According to PBEsol+DMFT, neutral antisite selenium on the vanadium sublattice (site 1 of 3) in V₅Se₈ (C2/m, No. 12) (supercell of 26 atoms) has a largest paramagnetic-state d-shell local moment at long times of 1.971 μB and a maximum equal-time d-shell moment of 2.438 μB. At the DFT-LDA level, the (0 0 1) TiWSi surface (Pnma, No. 62) (d_slab = 8.0 Å) shows an electronic density of states near the Fermi level (within about 0.2 eV) of 0.635 states/eV per atom.